According to LAK on r2SCAN geometries, an O atom (bonded to 1 In, 1 Ga and 2 Zn at 1.92 to 2.31 Å) in InGaZnO4 (amorphous, quench rate = 3 K/ps) (non-defective cell, melt-quench realization 2) (remark: such values missed their lab check; a learned potential made the glass) has a quadrupole coupling C_Q of ¹⁷O of 1.66 MHz.